Calculations on Sc₄SeS₄ [No. 20] with DFT-r2SCAN yield a heat of formation of -2.10 eV/atom.